crystal; method; remark; result
GaAs/In0.625Al0.375As0.1875P0.8125 heterojunction on GaAs(001); HSE06 + spin-orbit coupling; -; "conduction-band offset (In0.625Al0.375As0.1875P0.8125 minus GaAs) 0.285 eV; valence-band offset (GaAs minus In0.625Al0.375As0.1875P0.8125) 0.452 eV; computed bandgap of GaAs 1.304 eV; computed bandgap of In0.625Al0.375As0.1875P0.8125 2.042 eV"
Cd0.625Zn0.375S/Zn0.8125Cd0.1875S0.875Se0.125 heterojunction on ZnS0.75Te0.25(001); HSE06 + spin-orbit coupling; -; "conduction-band offset (Zn0.8125Cd0.1875S0.875Se0.125 minus Cd0.625Zn0.375S) 0.493 eV; valence-band offset (Cd0.625Zn0.375S minus Zn0.8125Cd0.1875S0.875Se0.125) -0.127 eV; computed bandgap of Cd0.625Zn0.375S 2.405 eV; computed bandgap of Zn0.8125Cd0.1875S0.875Se0.125 2.770 eV"
β-Al0.5In0.25Ga1.25O3/β-Ga1.5Al0.5O3 heterojunction on β-Ga1.5Al0.5O3(001); a dielectric-dependent hybrid + spin-orbit coupling; -; "conduction-band offset (β-Ga1.5Al0.5O3 minus β-Al0.5In0.25Ga1.25O3) 0.239 eV; computed bandgap of β-Al0.5In0.25Ga1.25O3 5.241 eV; computed bandgap of β-Ga1.5Al0.5O3 5.547 eV"
Hg0.0625Cd0.1875Mg0.75Se/Cd0.5625Mg0.4375S0.9375Te0.0625 heterojunction on InP(001); HSE06 + spin-orbit coupling; -; "conduction-band offset (Cd0.5625Mg0.4375S0.9375Te0.0625 minus Hg0.0625Cd0.1875Mg0.75Se) -0.151 eV; valence-band offset (Hg0.0625Cd0.1875Mg0.75Se minus Cd0.5625Mg0.4375S0.9375Te0.0625) 0.069 eV; computed bandgap of Hg0.0625Cd0.1875Mg0.75Se 2.605 eV; computed bandgap of Cd0.5625Mg0.4375S0.9375Te0.0625 2.523 eV"
In0.375Al0.0625Ga0.5625As/GaAs heterojunction on GaAs(001); HSE06 + spin-orbit coupling; -; "conduction-band offset (GaAs minus In0.375Al0.0625Ga0.5625As) 0.250 eV; valence-band offset (In0.375Al0.0625Ga0.5625As minus GaAs) 0.125 eV; computed bandgap of In0.375Al0.0625Ga0.5625As 0.930 eV; computed bandgap of GaAs 1.304 eV"
KNbO3/Ba0.5Pb0.5Zr0.75Ti0.25O3 heterojunction on KNbO3(001); a dielectric-dependent hybrid + spin-orbit coupling; this method failed a lab check: barrier for electrons; conduction-band offset (Ba0.5Pb0.5Zr0.75Ti0.25O3 minus KNbO3) 1.303 eV
In0.4375Ga0.5625As/In0.6875Ga0.3125As on InP(001); HSE06 + spin-orbit coupling; -; "conduction-band offset (In0.6875Ga0.3125As minus In0.4375Ga0.5625As) -0.113 eV; valence-band offset (In0.4375Ga0.5625As minus In0.6875Ga0.3125As) -0.037 eV; computed bandgap of In0.4375Ga0.5625As 0.627 eV; computed bandgap of In0.6875Ga0.3125As 0.477 eV"
In0.0625Ga0.9375Sb/In0.0625Ga0.9375As0.25Sb0.75 on InAs(001); HSE06 + spin-orbit coupling; -; "conduction-band offset (In0.0625Ga0.9375As0.25Sb0.75 minus In0.0625Ga0.9375Sb) -0.245 eV; valence-band offset (In0.0625Ga0.9375Sb minus In0.0625Ga0.9375As0.25Sb0.75) 0.095 eV; computed bandgap of In0.0625Ga0.9375Sb 0.516 eV; computed bandgap of In0.0625Ga0.9375As0.25Sb0.75 0.367 eV"
Zn0.6875Hg0.3125S/Hg0.375Zn0.625S0.5Se0.5 heterojunction on GaAs(001); HSE06 + spin-orbit coupling; -; "conduction-band offset (Hg0.375Zn0.625S0.5Se0.5 minus Zn0.6875Hg0.3125S) -0.237 eV; valence-band offset (Zn0.6875Hg0.3125S minus Hg0.375Zn0.625S0.5Se0.5) -0.275 eV; computed bandgap of Zn0.6875Hg0.3125S 1.971 eV; computed bandgap of Hg0.375Zn0.625S0.5Se0.5 1.458 eV"
GaAs/Al0.3125Ga0.6875As0.875P0.125 heterojunction on GaAs(001); HSE06 + spin-orbit coupling; -; "conduction-band offset (Al0.3125Ga0.6875As0.875P0.125 minus GaAs) 0.289 eV; valence-band offset (GaAs minus Al0.3125Ga0.6875As0.875P0.125) 0.219 eV; computed bandgap of GaAs 1.304 eV; computed bandgap of Al0.3125Ga0.6875As0.875P0.125 1.811 eV"
LaGa0.75Al0.25O3/BiAlO3 heterojunction on BiAlO3(001); a dielectric-dependent hybrid + spin-orbit coupling; this method failed a lab check: barrier for electrons; conduction-band offset (BiAlO3 minus LaGa0.75Al0.25O3) -1.401 eV
Al0.125Ga0.875As0.6875P0.3125/GaAs heterojunction on GaAs(001); HSE06 + spin-orbit coupling; -; "conduction-band offset (GaAs minus Al0.125Ga0.875As0.6875P0.3125) -0.232 eV; valence-band offset (Al0.125Ga0.875As0.6875P0.3125 minus GaAs) -0.157 eV; computed bandgap of Al0.125Ga0.875As0.6875P0.3125 1.693 eV; computed bandgap of GaAs 1.304 eV"
Zn0.6875Mg0.3125S0.4375Se0.5625/Zn0.5625Cd0.4375S0.8125Te0.1875 heterojunction on GaAs(001); HSE06 + spin-orbit coupling; -; "conduction-band offset (Zn0.5625Cd0.4375S0.8125Te0.1875 minus Zn0.6875Mg0.3125S0.4375Se0.5625) -0.485 eV; valence-band offset (Zn0.6875Mg0.3125S0.4375Se0.5625 minus Zn0.5625Cd0.4375S0.8125Te0.1875) -0.409 eV; computed bandgap of Zn0.6875Mg0.3125S0.4375Se0.5625 2.893 eV; computed bandgap of Zn0.5625Cd0.4375S0.8125Te0.1875 1.999 eV"
Ge0.84375Si0.15625/Ge heterojunction on Ge(001); HSE06 + spin-orbit coupling; -; "conduction-band offset (Ge minus Ge0.84375Si0.15625) -0.029 eV; valence-band offset (Ge0.84375Si0.15625 minus Ge) -0.099 eV; computed bandgap of Ge0.84375Si0.15625 0.844 eV; computed bandgap of Ge 0.716 eV"
Al0.125Ga0.875Sb/In0.0625Al0.25Ga0.6875Sb on GaSb(001); HSE06 + spin-orbit coupling; -; "conduction-band offset (In0.0625Al0.25Ga0.6875Sb minus Al0.125Ga0.875Sb) 0.101 eV; valence-band offset (Al0.125Ga0.875Sb minus In0.0625Al0.25Ga0.6875Sb) 0.027 eV; computed bandgap of Al0.125Ga0.875Sb 0.716 eV; computed bandgap of In0.0625Al0.25Ga0.6875Sb 0.844 eV"
Zn0.8125Mg0.1875O/Zn0.625Mg0.375O heterojunction on ZnO(10−10); HSE06 + spin-orbit coupling; -; "conduction-band offset (Zn0.625Mg0.375O minus Zn0.8125Mg0.1875O) 0.250 eV; computed bandgap of Zn0.8125Mg0.1875O 2.844 eV; computed bandgap of Zn0.625Mg0.375O 3.312 eV"
LaLuO3/Sr0.5Ba0.5ZrO3 heterojunction on LaLuO3(001); a dielectric-dependent hybrid + spin-orbit coupling; this method failed a lab check: barrier for electrons; conduction-band offset (Sr0.5Ba0.5ZrO3 minus LaLuO3) -1.746 eV
MgSe/Zn0.625Mg0.375Se on InP(001); HSE06 + spin-orbit coupling; -; "conduction-band offset (Zn0.625Mg0.375Se minus MgSe) -0.367 eV; valence-band offset (MgSe minus Zn0.625Mg0.375Se) -0.633 eV; computed bandgap of MgSe 3.524 eV; computed bandgap of Zn0.625Mg0.375Se 2.523 eV"
Hg0.375Cd0.625S0.3125Se0.6875/In0.0625Al0.9375P0.125Sb0.875 on AlAs0.0625Sb0.9375(110); HSE06 + spin-orbit coupling; this method failed a lab check: barrier for electrons; conduction-band offset (In0.0625Al0.9375P0.125Sb0.875 minus Hg0.375Cd0.625S0.3125Se0.6875) 1.478 eV
In0.1875Al0.25Ga0.5625As/GaAs heterojunction on GaAs(001); HSE06 + spin-orbit coupling; -; "conduction-band offset (GaAs minus In0.1875Al0.25Ga0.5625As) -0.061 eV; valence-band offset (In0.1875Al0.25Ga0.5625As minus GaAs) -0.064 eV; computed bandgap of In0.1875Al0.25Ga0.5625As 1.429 eV; computed bandgap of GaAs 1.304 eV"
Hg0.125Cd0.875Te/Cd0.4375Mg0.5625Te on CdTe(001); HSE06 + spin-orbit coupling; -; "conduction-band offset (Cd0.4375Mg0.5625Te minus Hg0.125Cd0.875Te) 0.706 eV; valence-band offset (Hg0.125Cd0.875Te minus Cd0.4375Mg0.5625Te) 0.420 eV; computed bandgap of Hg0.125Cd0.875Te 1.013 eV; computed bandgap of Cd0.4375Mg0.5625Te 2.139 eV"
Al0.4375Ga0.5625As0.6875P0.3125/GaAs0.1875P0.8125 on GaP(110); HSE06 + spin-orbit coupling; -; "conduction-band offset (GaAs0.1875P0.8125 minus Al0.4375Ga0.5625As0.6875P0.3125) 0.376 eV; valence-band offset (Al0.4375Ga0.5625As0.6875P0.3125 minus GaAs0.1875P0.8125) 0.151 eV; computed bandgap of Al0.4375Ga0.5625As0.6875P0.3125 1.499 eV; computed bandgap of GaAs0.1875P0.8125 2.025 eV"
Mg0.125Zn0.875S/GaP0.8125As0.1875 heterojunction on Mg0.125Zn0.875S(110); HSE06 + spin-orbit coupling; this method failed a lab check: barrier for electrons; conduction-band offset (GaP0.8125As0.1875 minus Mg0.125Zn0.875S) -0.114 eV
CaSnO3/SrSnO3 heterojunction on CaSnO3(001); a dielectric-dependent hybrid + spin-orbit coupling; this method failed a lab check: barrier for electrons; conduction-band offset (SrSnO3 minus CaSnO3) -0.453 eV
Hg0.1875Cd0.8125S0.0625Te0.9375/Hg0.625Zn0.3125Cd0.0625Te on Hg0.1875Mg0.8125Te(001); HSE06 + spin-orbit coupling; -; "conduction-band offset (Hg0.625Zn0.3125Cd0.0625Te minus Hg0.1875Cd0.8125S0.0625Te0.9375) -0.281 eV; valence-band offset (Hg0.1875Cd0.8125S0.0625Te0.9375 minus Hg0.625Zn0.3125Cd0.0625Te) -0.279 eV; computed bandgap of Hg0.1875Cd0.8125S0.0625Te0.9375 0.875 eV; computed bandgap of Hg0.625Zn0.3125Cd0.0625Te 0.315 eV"
Zn0.75Mg0.25O/ZnO heterojunction on In0.3125Al0.6875N(0001); HSE06 + spin-orbit coupling; -; "conduction-band offset (ZnO minus Zn0.75Mg0.25O) -0.369 eV; computed bandgap of Zn0.75Mg0.25O 3.039 eV; computed bandgap of ZnO 2.475 eV"
GaSb0.75As0.25/AlSb0.6875As0.3125 heterojunction on GaSb(110); HSE06 + spin-orbit coupling; -; "conduction-band offset (AlSb0.6875As0.3125 minus GaSb0.75As0.25) 0.736 eV; valence-band offset (GaSb0.75As0.25 minus AlSb0.6875As0.3125) 0.480 eV; computed bandgap of GaSb0.75As0.25 0.244 eV; computed bandgap of AlSb0.6875As0.3125 1.460 eV"
Ga0.625In0.375As/AlSb heterojunction on In0.6875Ga0.3125As(001); HSE06 + spin-orbit coupling; -; "conduction-band offset (AlSb minus Ga0.625In0.375As) 0.985 eV; valence-band offset (Ga0.625In0.375As minus AlSb) -0.252 eV; computed bandgap of Ga0.625In0.375As 0.460 eV; computed bandgap of AlSb 1.193 eV"
Cd0.4375Mg0.5625S0.0625Te0.9375/CdTe heterojunction on CdTe(001); HSE06 + spin-orbit coupling; -; "conduction-band offset (CdTe minus Cd0.4375Mg0.5625S0.0625Te0.9375) -0.447 eV; valence-band offset (Cd0.4375Mg0.5625S0.0625Te0.9375 minus CdTe) -0.349 eV; computed bandgap of Cd0.4375Mg0.5625S0.0625Te0.9375 2.063 eV; computed bandgap of CdTe 1.266 eV"
Ca0.5Pb0.5Hf0.5Ti0.5O3/SrSnO3 on KTaO3(001); a dielectric-dependent hybrid + spin-orbit coupling; this method failed a lab check: barrier for electrons; conduction-band offset (SrSnO3 minus Ca0.5Pb0.5Hf0.5Ti0.5O3) -0.598 eV
Ge0.5Si0.5/Ge0.25Si0.75 heterojunction on Si(110); HSE06 + spin-orbit coupling; -; "conduction-band offset (Ge0.25Si0.75 minus Ge0.5Si0.5) -0.050 eV; valence-band offset (Ge0.5Si0.5 minus Ge0.25Si0.75) 0.263 eV; computed bandgap of Ge0.5Si0.5 0.693 eV; computed bandgap of Ge0.25Si0.75 0.907 eV"
Sn0.03125Si0.96875/Si0.78125Ge0.1875Sn0.03125 heterojunction on Si0.75Ge0.25(001); HSE06 + spin-orbit coupling; -; "conduction-band offset (Si0.78125Ge0.1875Sn0.03125 minus Sn0.03125Si0.96875) 0.133 eV; valence-band offset (Sn0.03125Si0.96875 minus Si0.78125Ge0.1875Sn0.03125) -0.151 eV; computed bandgap of Sn0.03125Si0.96875 0.982 eV; computed bandgap of Si0.78125Ge0.1875Sn0.03125 0.964 eV"